Calculated properties

formula	symmetry	system	functional	ρλ along the c-axis [10⁻¹⁶ Ω m²]
hexagonal close-packed Os	-	-	GGA-PBEsol	4.312
Ir1 Pt1	R-3m	superlattice with a 1 + 1 repeat	r²SCAN	3.993
RuIr	P4/mmm	1 + 1 superlattice	LDA	4.071
Ir1 Pd1	P4/mmm	superlattice with a 1 + 1 repeat	LDA (VWN)	4.652